{"formula": "ordered Sn0.5Ge0.5O2", "sg": "Pmma", "case": "2/2 SL", "xc": "DFT-PBEsol", "mean distance from Ge to its 6 nearest neighbours [Å]": 1.931}
{"formula": "Pt3PdCoNiSi3Ge3", "sg": "P1", "case": "2/2 SL", "xc": "DFT (r2SCAN)", "mean distance from Ge to its 6 nearest neighbours [Å]": 2.561}